MgSiAs2(101) on top of MnO(100) by r2SCAN+rVV10 with HSE06 band edges => hole barrier from MgSiAs2 into MnO 0.410 eV, electron barrier from MnO into MgSiAs2 -0.843 eV
Fm-3m ZrC(100) on C2/m TaAs2(20-1) by r2SCAN+rVV10 => interface separation energy 1.66 J m⁻², shortest interatomic distance across the interface 2.07 Å, contact potential difference Φ(ZrC) − Φ(TaAs2) -0.974 eV
P63/mmc Ta4AlC3(0001) on I4/mmm Sm2O2Te(102) by r2SCAN+rVV10 => shortest interatomic distance across the interface 2.11 Å, interfacial dipole shift 2.62 eV
SnSe(010) [Cmcm]/XeF2(101), fit 2 by r2SCAN+rVV10 => interface separation energy 2.31 J m⁻², shortest interatomic distance across the interface 2.04 Å, interfacial dipole shift -2.12 eV
Rh(111)/SiO2(100) [I-42d] by r2SCAN+rVV10 => shortest interatomic distance across the interface 2.08 Å
Pt2Si3(0001)/CaMg2As2(0001) by r2SCAN+rVV10 => shortest interatomic distance across the interface 2.44 Å
Mg(OH)2 on GaS by r2SCAN+rVV10 with HSE06 band edges => electron barrier from GaS into Mg(OH)2 2.56 eV
Ba5Sb4(100) on top of SnO2(110) by r2SCAN+rVV10 with HSE06 band edges => hole barrier from Ba5Sb4 into SnO2 2.89 eV, electron barrier from SnO2 into Ba5Sb4 0.752 eV
P63/mmc MnTe(0001) on F-43m ZnTe(111)B by r2SCAN+rVV10 => interface separation energy 0.281 J m⁻², shortest interatomic distance across the interface 2.66 Å, interfacial dipole shift -1.23 eV
TiAl3(001)/La3TaO7(100) by r2SCAN+rVV10 => shortest interatomic distance across the interface 1.83 Å
Ba2CaWO6(112) on top of CuInSe2(110) by r2SCAN+rVV10 with HSE06 band edges => hole barrier from Ba2CaWO6 into CuInSe2 -2.82 eV, electron barrier from CuInSe2 into Ba2CaWO6 0.684 eV
Sr3SiO5(100)/trigonal La2O3(0001) by r2SCAN+rVV10 => interface separation energy 0.884 J m⁻², shortest interatomic distance across the interface 2.36 Å, interfacial dipole shift -1.41 eV
hexagonal Y5Pb3 (10-10) surface (space group No. 193) by r²SCAN => surface energy γ 1.07 J m⁻²
bcc W(110)/Tl(10-11) by r2SCAN+rVV10 => interface separation energy 2.30 J m⁻², shortest interatomic distance across the interface 2.92 Å, contact potential difference Φ(W) − Φ(Tl) 1.30 eV
ZrNbGa6 (space group P4/mmm) by r²SCAN => B0 122 GPa
BiO2(100)/SrCaGe(001) by r2SCAN+rVV10 => interface separation energy 2.35 J m⁻², shortest interatomic distance across the interface 1.81 Å, interfacial dipole shift 1.26 eV